First-principles data

formula & space group & theory & density [g/cm³] & energy above competing phases [meV/atom] & cohesive energy [eV/atom] & states at Fermi level [per eV per atom] \\
\hline
RbPt$_{3}$Bi$_{2}$ & I4/mmm & r2SCAN+rVV10 & 11.02 & 303 & 4.03 & 0.63 \\